Computed values

## Ca2AgZn3Sn4 (space group C222), Ge_Sn defect (site 2 of 3), substitution level 1/12
r2SCAN+SOC results
average DOS within approximately ±0.4 eV of the Fermi level: 0.237 states/eV per atom

## NiIn2Te4 (space group C2)
rMS-RPBEl results
calculated electronic band gap: 0.0 eV

## (010) Sc5HfN6 surface (space group C2/m), 4.7 Å thick film
hybrid DFT (HSE06) results
calculated electronic band gap: 0.0 eV

## Co4InSe8 (space group F-43m), neutral V_Co defect, periodic cell with 26 atoms
DFT-LDA results
average DOS within approximately ±0.4 eV of the Fermi level: 0.706 states/eV per atom

## Zr2Fe2In (space group P4/mbm), Na substituting for Zr, 1 in 12
r2SCAN+rVV10 results
average DOS within approximately ±0.4 eV of the Fermi level: 0.715 states/eV per atom
spin polarization near the Fermi level: -12.52 %
total spin magnetic moment of the cell: 21.73 Bohr magnetons
maximum atom-resolved spin moment: 2.518 Bohr magnetons

## Pd5Au3 (space group Cmmm)
DFT (r2SCAN) results
volume: 16 Å³ per atom

## NaLiCa2In2F12 (space group P3)
hybrid DFT (HSE06) results
calculated electronic band gap: 6.7 eV

## (10-10) ZrPdSn surface (space group P63/mmc), 12.1 Å thick film
DFT (r2SCAN) results
mean nearest-neighbor separation: 2.786 Å
z_max − z_min of the slab's atomic positions: 10.92 Å
shortest nearest-neighbor distance: 2.612 Å

## NbV2Ir5 (space group Amm2)
PET-OMat-S (machine-learned potential) results
volume: 15 Å³ per atom

## Ba2Nb5O9 (space group P4/mmm)
PBEsol+DMFT results
maximum PM-phase persistent d-shell moment: 0.137 Bohr magnetons
largest equal-time local magnetic moment of any d shell: 1.551 Bohr magnetons

## β-Ga2Se3 (space group Cc), Hg substituting for Ga (site 2 of 2), 1 in 20
PBEsol+D3 results
remark: doubtful: the moment doesn't fit the electron count, so bands are partly filled on this k-mesh
total spin magnetic moment of the cell: 0.750 Bohr magnetons
maximum atom-resolved spin moment: 0.275 Bohr magnetons

## Pr2NBi (space group P4/nmm), (100) surface, 4.6 Å film
EV93 results
electron affinity (EA): 2.3 eV

## RbPdF6, (11-20) slab, about 8 Å thick, orientation given in the ordered crystal's axes, with chlorine in place of the outermost fluorine
GAM results
remark: doubtful: the average over energy may be far from the value at the Fermi level itself, and can even change the other way
average DOS within approximately ±0.2 eV of the Fermi level: 0.702 states/eV per atom

## FeNi5 (space group P4/mmm)
hybrid DFT (HSE06) results
average DOS within approximately ±0.2 eV of the Fermi level: 0.428 states/eV per atom
spin polarization near the Fermi level: -53.10 %
maximum atom-resolved spin moment: 3.214 Bohr magnetons

## (100) CaO2 surface (space group Pna21), 14.0 Å thick film
hybrid DFT (HSE06) results
mean nearest-neighbor separation: 1.757 Å
z_max − z_min of the slab's atomic positions: 12.32 Å
shortest nearest-neighbor distance: 1.452 Å

## AgNCO (space group P21/m), Be_N defect, substitution level 1/12
optB88-vdW results
total spin magnetic moment of the cell: 1 Bohr magnetons
maximum atom-resolved spin moment: 0.097 Bohr magnetons